Cr2Rh2N (R-3m) by r²SCAN -> ΔE_f -0.3 eV per atom